Computed values

the gas-phase reaction SiCl(CH3)3 + Si(CH3)(OSiH3)3 → Si(CH3)4 + SiCl(OSiH3)3, second reactant: a molecular model of a methyl; surface modeled: a low-k organosilicate | ωB97X-D3(BJ) | entropy of reaction at 298 K and 1 bar: 1.9 J/(mol K)
bare Rh(111) surface, band of the rock of CH3 bonded to N (the 3rd highest in wavenumber of 3 such; one mode per cell) at the reacting site before the step NMe2* + H* → HNMe2 (earlier: HNMe2 dissociates at a bond to H), in-plane cell area of 1.0 nm² | PBEsol (remark: such values missed their lab check in r2SCAN+rVV10) | harmonic vibrational wavenumber ν̃: 1015 cm-1
SiH2I adsorbate on the CoSi(100) slab with mixed Co–Si termination and a pre-existing adlayer of 3.4 CO units per nm², in-plane cell area 1.17 nm² | RPBE//rev-vdW-DF2 (remark: the same calculation in rev-vdW-DF2 missed its lab check on clean surfaces) | formation energy E_f with respect to gaseous SiH4, HI and H2: -1.77 eV | shift in adsorption energy vs. the clean surface (positive if weaker): 0.01 eV
clean amorphous Al2O3 surface, C atom (in CH3O; bonded to 3 H and O) of reacted MeOH (split into CH3O (on Al) and H (on O)), coverage 0.90 × 10¹⁴ cm⁻² | r2SCAN on r2SCAN+rVV10 geometries (remark: one small patch, and a learned potential made the glass; other products may be lower) | ground-state QTAIM charge of C: 0.45 e | Bader charge of C with the core hole (hole charge included): -0.57 e | gain in QTAIM electron population of the adsorbate due to the core hole (exaggerates the charge transfer): 0.10
O vacancy filled by one H in amorphous In-Si-Zn oxide, In:Si:Zn atomic ratio 3:1:2, H attached to both Zn (1.58 Å) and In (2.06 Å), 2.63 Å from the closest O, charge state q = 0 | r2SCAN (remark: a learned potential made the glass) | Bader net charge on hydrogen: -0.41 e
bilayer of H-WSeTe (Se-W-Te from the bottom) midway between AbA BcB and AbA CaC stacking, bottom-up stacking notation, uppercase anions | LDA (remark: not checked against measurements) | energy measured from that of the AbA BcB registry: 26.42 meV per unit cell | perpendicular distance between facing atomic planes of neighbouring layers: 3.360 Å | electrostatic potential of the top vacuum region relative to the bottom one: 1230.6 mV
In2O3 with an amorphous structure, O atom (bonded to 3 In at 2.05 to 2.15 Å) (the lower in coupling of 2 such), non-defective cell, melt-quench realization 7 | r2SCAN (remark: such values missed their lab check; a learned potential made the glass) | ¹⁷O C_Q: 4.96 MHz | electric-field-gradient (EFG) asymmetry η: 0.71
amorphous InGaZnO4 of low density (5.53 g/cm³), Ga atom (bonded to 4 O; 3.93 Å from the defect) at an O vacancy with one H 3.2 Å away (charge -1; as H on metal; the missing O was bonded to 3 In and 1 Ga; the metals nearest to the vacant site are Zn at 1.4 Å, In at 1.8 Å, In at 2.3 Å, Ga at 3.0 Å and Ga at 3.5 Å) | LAK on r2SCAN geometries (remark: such values missed their lab check; a learned potential made the glass; metals trap two of the electrons, and in HSE06 such forms are almost never as stable as charge +1; includes a lasting rearrangement of the glass) | ⁷¹Ga quadrupole coupling C_Q (eQV_zz/h): 19.0 MHz
Ga2O3 with an amorphous structure, Ga atom (neighbours O at 1.81, 1.87 and 1.90 Å; H at 1.59 Å; nearest metal Ga at 3.12 Å; 1.59 Å from the defect) at an O vacancy holding one H (charge +1; as H on metal; the missing O was bonded to 3 Ga; nearest metals Ga at 2.0 Å, Ga at 2.0 Å, Ga at 2.2 Å, Ga at 3.1 Å and Ga at 3.3 Å) | r2SCAN ΔSCF (remark: not checked against measurements; a learned potential made the glass; without the cell's charged background, about 0.2 eV higher per unit of positive charge) | E_B(Ga 2p) − ⟨E_B(Ga 2p, defect-free film)⟩: 0.01 eV
pentatitanium trisilicide (Ti5Si3) (space group #193), vacancy-mediated migration of calcium, occupying the Ti lattice site, associated with a missing Ti atom | RPBE on r2SCAN geometries (remark: not checked against measurements; an upper bound; activation energies built on it missed their lab check) | E_m along [001]: 2.63 eV | upper bound on the barrier to 3D long-range migration, E_m: 3.74 eV | highest saddle-point energy for solute jumps, relative to the most stable solute–vacancy pair: 1.15 eV
amorphous ZrO2 between TiN(001) electrodes with 5.2 more O per nm², Ti atom (bonded to 5 N at 2.06 to 2.15 Å and 1 O at 2.15 Å; bonded to the added O; 2.2 Å into the electrode from the electrode's outer plane) at interstitial O (2.3 Å into the electrode from the electrode's outer plane) in a stack | LAK ΔSCF on r2SCAN geometries (remark: atoms' shifts narrowly missed their lab check; one small model of the interface; includes a wider rearrangement of the stack; atoms move off their sites) | defect-induced shift in the Ti 2p binding energy of the same atom: 0.05 eV
F diffusion along the Σ7 (21-30)[0001] symmetric tilt grain boundary in hcp Ru | r2SCAN (remark: this method missed its lab check) | activation energy for diffusion along [0001] (including any defect formation energy): 0.75 eV | activation energy for diffusion along [4-510] (including any defect formation energy): 2.87 eV | activation energy difference relative to bulk diffusion, along the easiest direction: -1.19 eV | lowest grain-boundary diffusion activation energy relative to bulk, including the segregation energy: -3.33 eV